Calculated properties

C atom in an interstitial position near the boundary between nitrided SiO₂ and 4H-SiC polar faces, 1.2 Å into the amorphous SiO2 from interface 1, the Si face, (0001), of 4H-SiC against nitrided SiO2, bonded to 1 C + 1 H at charge +2, bonded to 1 C + 1 H + 2 Si at charge -2 / HSE06 hybrid DFT (remark: one site in one model; a metastable level; the defect moves or rebonds away from this site; this method missed its lab check) / vertical level above valence band of 4H-SiC (charge -2 to -1) 2.36 eV / relaxation energy after the vertical transition (charge -2 to -1) 0.73 eV / mass-weighted displacement ΔQ between the charge states (-1/-2) 1.7 amu^½ Å
interstitial C atom close to the interface between Al₂O₃ and 4H-SiC(0001), 4.0 Å deep in amorphous Al₂O₃, counted from interface 2 (C face (0001̄) of 4H-SiC), coordinated by 1 Al and 2 O at charge +2, by 5 Al at charge -4 / HSE06 hybrid DFT (remark: one site in one model; a metastable level; includes a wider rearrangement of the stack; not converged with the cell's size; its depth differs with its charge; this method missed its lab check; includes rebonding) / vertical level above valence band of 4H-SiC (charge -1 to -2) 3.95 eV / relaxation energy after the vertical transition (charge -1 to -2) 2.01 eV / mass-weighted displacement ΔQ between the charge states (-1/-2) 15.9 amu^½ Å